DFT results

formula  symmetry  case  method  remark  result
monoclinic CoFe3P4  Pm, #6  point defect V(P)^{0} (site 3 of 4), 32-atom supercell, referenced to the pure elements  PET-OMat-S (machine-learned potential)  -  formation energy 2.8 eV
triclinic TeBr4  P-1, #2  point defect Li(i)^{0}, 30-atom supercell  HLE17  -  net spin moment of the cell 1 μB; largest spin moment on one atom 0.426 μB
Ba2Ta5Nb3O12  Fmmm  -  optB86b-vdW  doubtful: it includes the strain energy of another functional's geometry  energy of mixing from BaNb4O6 and BaTa4O6 in the P4/mmm structure -5.895 meV/atom
tetragonal Ru2HoGe2(100)  I4/mmm, #139  film 4.2 angstroms in thickness  GGA-PBEsol  -  work function 4.4 eV